{"formula": "Ta₄Pd₃Se₁₆", "sg": "C2/m", "xc": "r2SCAN+rVV10", "average Bader charge of Pd [e]": 0.19, "average Bader charge of Ta [e]": 1.86, "average Bader charge of Se [e]": -0.50}
{"formula": "Rb₃ScPu₂Te₆", "sg": "C2/m", "xc": "r2SCAN+rVV10", "average Bader charge of Rb [e]": 0.77, "average Bader charge of Sc [e]": 1.73, "average Bader charge of Pu [e]": 1.62, "average Bader charge of Te [e]": -1.22}
{"formula": "La₂PdSn₆", "sg": "Amm2", "xc": "r²SCAN", "average Bader charge of La [e]": 1.45, "average Bader charge of Pd [e]": -1.00, "average Bader charge of Sn [e]": -0.31}
{"formula": "MgZn2-type NdOs₂", "xc": "r²SCAN", "average Bader charge of Nd [e]": 1.48, "average Bader charge of Os [e]": -0.74}
{"formula": "LiHgSnI₃", "sg": "P2₁/m", "xc": "r2SCAN+rVV10", "average Bader charge of Li [e]": 0.90, "average Bader charge of Hg [e]": -0.07, "average Bader charge of Sn [e]": 0.96, "average Bader charge of I [e]": -0.60}
{"formula": "C₇H₁₄Cl₂O₃", "sg": "Pmn2₁", "xc": "r2SCAN+rVV10", "average Bader charge of C [e]": 0.44, "average Bader charge of H [e]": 0.06, "average Bader charge of O [e]": -1.13, "average Bader charge of Cl [e]": -0.25}
{"formula": "Ag₆RuF₁₂", "sg": "R3̄", "xc": "r²SCAN", "average Bader charge of Ag [e]": 0.95, "average Bader charge of Ru [e]": 2.30, "average Bader charge of F [e]": -0.66}
{"formula": "Y₃ScO₆", "sg": "Cmc2₁", "xc": "r²SCAN", "average Bader charge of Y [e]": 2.22, "average Bader charge of Sc [e]": 2.00, "average Bader charge of O [e]": -1.44}